Simulation summary

Compound	System	Method	Remark	Shortest bond length Hf-O [Å]	Longest bond length Hf-O [Å]	Shortest bond length Hf-H [Å]	Longest bond length Hf-H [Å]
bare (001) surface of monoclinic HfO₂	surface Hf atom (bonded to 4 O and 2 H; 0.9 Å below the adsorbate-free surface's top heavy atom) beside reacted SiH3(NiPr2) (split into C6H16NSi (on Hf and O) and H (on Hf)), θ = 0.95 nm⁻²	r²SCAN+rVV10	the surface is metastable, as it has a lower form; other products may be lower	1.91	2.11	1.98	2.21